Calculations on the (10-1) surface of CaNi2O4 [P2/c] with DFT (r2SCAN) yield a surface energy γ of 0.66 J m⁻².

Calculations on the (203) surface of Ta8MoGa2Sn [P42/mmc] with DFT (r2SCAN) yield a surface energy γ of 2.31 J m⁻².

Calculations on the (013) surface of Sm3Bi7 [Immm] with r2SCAN+rVV10 yield a surface energy γ of 0.79 J m⁻².

With DFT (r2SCAN), we obtain for the Pt₅Si₃(0 4 1) surface [No. 55] a surface energy γ of 1.12 J m⁻².

With DFT (r2SCAN), we obtain for the phosphoryl nitride(1 1 0) surface [No. 46] (remark: may be polar) a surface energy γ of 1.77 J m⁻².

Calculations on the (0001) surface of 2H-MoSe2 [P63/mmc] with r2SCAN+rVV10 yield a surface energy γ of 0.18 J m⁻².

With DFT (r2SCAN), we obtain for the Sc₄C₃(3 3 2) surface [No. 220] (remark: may be polar) a surface energy γ of 2.10 J m⁻².

With DFT (r2SCAN), we obtain for the Li₂SrCaCu₂Si₂S₈(0 1 0) surface [No. 1] a surface energy γ of 0.34 J m⁻².

Calculations on the (101) surface of HfBeGa2 [P4/mmm] with DFT (r2SCAN) yield a surface energy γ of 1.64 J m⁻².

Calculations on the orthorhombic magnesium silicon nitride(1 0 0) surface with DFT (r2SCAN) yield a surface energy γ of 2.10 J m⁻².

Calculations on the (10-13) surface of BiTeBr [P3m1] with r2SCAN+rVV10 yield a surface energy γ of 0.33 J m⁻².

With DFT (r2SCAN), we obtain for the (010) surface of AgMg2InS4 [Cmmm] a surface energy γ of 0.43 J m⁻².